Calculated properties

Calculations on the CH$_3$CHCH$_2$N(CH$_3$)CH$_3$ adsorbate on a Ni/Si-terminated NiSi(010) slab (bulk axes b < a < c) with rev-vdW-DF2 (remark: this method missed its lab check) yield a formation energy relative to CH$_4$(g), NH$_3$(g) and H$_2$(g) of 2.37 eV.

With rev-vdW-DF2, we obtain for NH* on Ir(100) (remark: this method missed its lab check) a reaction energy of formation from gaseous NH$_3$ and gaseous H$_2$ of -0.28 eV.